HSE06-D3(BJ)//r²SCAN+rVV10 predicts that the reaction O-GeMe3* + H → O-GeMe2* + CH4 (ligand's removal by a hydrogen atom; following O-H* + GeMe4 → O-GeMe3* + CH4; the grafted Ge is bonded to one O of the surface) on low-cristobalite SiO2(101) carrying 4.9 single (Q³) SiOH groups per 100 Å² (slab area 1.63 nm² per cell) has a calculated gap of the thin slab with its surface states (before the step) of 6.81 eV, a highest occupied level of the slab (before the step, relative to vacuum) of -7.92 eV, a lowest unoccupied level of the slab (before the step, relative to vacuum) of -1.11 eV, a calculated gap of the thin slab with its surface states (at the transition state) of 2.24 eV, a calculated gap of the thin slab with its surface states (after the step, with any gaseous product gone) of 2.58 eV and a highest occupied level of the slab (after the step, with any gaseous product gone, relative to vacuum) of -5.72 eV.

HSE06-D3(BJ)//r²SCAN+rVV10 predicts that the reaction N-H* + B(NMe2)3 → N-B(NMe2)2* + HNMe2 (first ligand exchange) on NH2/NH-terminated β-Si3N4(0001) (6.0 and 6.0 nm⁻², respectively) (slab area 1.50 nm² per cell) has a calculated gap of the thin slab with its surface states (before the step) of 4.14 eV, a highest occupied level of the slab (before the step, relative to vacuum) of -4.87 eV, a lowest unoccupied level of the slab (before the step, relative to vacuum) of -0.73 eV, a calculated gap of the thin slab with its surface states (at the transition state) of 3.71 eV, a calculated gap of the thin slab with its surface states (after the step, with any gaseous product gone) of 4.09 eV and a highest occupied level of the slab (after the step, with any gaseous product gone, relative to vacuum) of -4.90 eV.